DFT results

[r²SCAN+SOC] RhPd3 [Pm-3m], Pd(Rh)^0, simulation box of 32 atoms: density of states within about 0.4 eV of the Fermi energy = 1.583 states/eV per atom
[r²SCAN+rVV10] Zr3Fe2Rh [P4/mmm], neutral Rh vacancy, 24-atom cell: density of states within about 0.4 eV of the Fermi energy = 0.736 states/eV per atom, near-EF spin polarization = -5.33 %, total magnetization of the cell = 5.06 μ_B, max. atomic spin moment ms = 1.701 μ_B
[r²SCAN+SOC] HfNi4Al3 [P4/mmm], Pb(Al) (site 3 of 3), 1-in-12 replacement: density of states within about 0.4 eV of the Fermi energy = 0.502 states/eV per atom
[PBEsol] Sc6ZnSe5 [C2/m]: density of states within about 0.4 eV of the Fermi energy = 0.443 states/eV per atom
[r²SCAN] tetragonal MnN, Ni(Mn), 1-in-16 replacement: density of states within about 0.4 eV of the Fermi energy = 0.291 states/eV per atom, near-EF spin polarization = 2.72 %, max. atomic spin moment ms = 3.478 μ_B
[MS-PBEl] L12 Fe3Ge, Zr(Fe), dopant: Zr, 8.33%: density of states within about 0.4 eV of the Fermi energy = 0.560 states/eV per atom, near-EF spin polarization = -2.72 %, total magnetization of the cell = 24.76 μ_B, max. atomic spin moment ms = 2.475 μ_B
[r²SCAN] Ga2Al2N3P [R3m], Hg(Al) (3-fold site), 1-in-8 replacement: density of states within about 0.4 eV of the Fermi energy = 0.046 states/eV per atom
[PBEsol] SrLaRu2Ge2 [P4mm], neutral Sr vacancy, 24-atom cell: density of states within about 0.4 eV of the Fermi energy = 0.565 states/eV per atom
[PBEsol] TaNb2VN4 [P-6m2] (remark: doubtful: the average over energy may be far from the value at the Fermi level itself, and can even change the other way): density of states within about 0.4 eV of the Fermi energy = 0.180 states/eV per atom
[HSE06] In3Ga3N4As2 [Cm], V(In)^0 (next to 3 N), simulation box of 36 atoms: density of states within about 0.4 eV of the Fermi energy = 0.057 states/eV per atom
[HSE03] MnSn2 [I4/mcm], Lu(Sn), 1-in-16 replacement: density of states within about 0.4 eV of the Fermi energy = 0.456 states/eV per atom, near-EF spin polarization = -17.66 %, total magnetization of the cell = 32 μ_B, max. atomic spin moment ms = 4.319 μ_B
[AM05] FeBi2O6 [P42/mnm], Si(Bi), 1-in-8 replacement: density of states within about 0.4 eV of the Fermi energy = 0.294 states/eV per atom, near-EF spin polarization = 11.70 %, total magnetization of the cell = 15.33 μ_B, max. atomic spin moment ms = 3.744 μ_B